First-principles data

ZrNb2CrC4 (R3m) / HSE06 / computed band-gap energy: 0.00 eV
Hf4TiSSe9 (Cm), sheet, 1-layer / optB88-vdW / computed band-gap energy: 0.28 eV
MoRu3Si2 (P4/mmm) / GGA-PBEsol / computed band-gap energy: 0.00 eV
Ti2Rh (Cmcm) / r²SCAN+D3(BJ)-ATM / computed band-gap energy: 0.00 eV; vs experiment: Ti2Rh (phase not stated): band gap 0 eV (a metal, no gap)
Te2O3F2 (P-1), sheet, N = 2 layers / rVV10 / computed band-gap energy: 3.18 eV
AuAg5 (P4/mmm) / HSE06 / computed band-gap energy: 0.00 eV
PrCu2Ge2 (I4/mmm) / PBEsol+U / computed band-gap energy: 0.00 eV
Ge3Si6C(11-20) surface (R3m), film thickness 7.5 Å / HSE06 (remark: doubtful) / computed band-gap energy: 0.26 eV
Hf12Te3S (P1) / GGA-PBEsol / computed band-gap energy: 0.00 eV
NaSrPb3B3N6 (R-3m) / GGA-PBEsol / computed band-gap energy: 0.18 eV
Ba3Au4 (Immm) / HISS / computed band-gap energy: 0.00 eV
MnZrS3 (P21/m) / GGA-PBEsol / computed band-gap energy: 0.00 eV